Computed values

F-covered monoclinic HfO2(-111), 18.3 F atoms/nm², reaction Hf* + 4 F* + 2 HCOOH(g) → Hf vacancy + HfF2(HCOO)2(g) + 2 HF(g) at a top Hf atom (originally bonded to 6 F; already out on the surface, 6.3 Å from its lattice site), rebuilt surface, 1.31 nm² simulation cell / ωB97M-V//r2SCAN+rVV10 (remark: r2SCAN+rVV10 missed its lab check on which materials etch; the surface has many rebuilt forms, and lower ones may exist; the surface is metastable, as it has a lower form) / overall reaction energy per atom removed 2.81 eV
(01-12) surface of α-AlF3 at its hexacoordinate site, reaction Al* + 3 F* + 3 Sn(acac)2(g) → Al vacancy + Al(acac)3(g) + 3 SnF(acac)(g) at a top Al atom (originally bonded to 6 F), lateral cell area of 1.92 nm² / rev-vdW-DF2//r2SCAN+rVV10 (remark: r2SCAN+rVV10 missed its lab check on which materials etch) / overall reaction energy per atom removed 3.12 eV
solid InF3 (R-3c), etch reaction InF3(s) + H2O(g) → InF2(OH)(g) + HF(g) / rev-vdW-DF2//r2SCAN+rVV10 (remark: only r2SCAN+rVV10 has a lab check's verdict) / overall reaction energy per atom removed 3.14 eV
solid MgCl2 (R-3m), etch reaction MgCl2(s) + 2 H2O(g) → Mg(OH)2(g) + 2 HCl(g) / ωB97M-V//r2SCAN+rVV10 (remark: only r2SCAN+rVV10 has a lab check's verdict) / overall reaction energy per atom removed 4.44 eV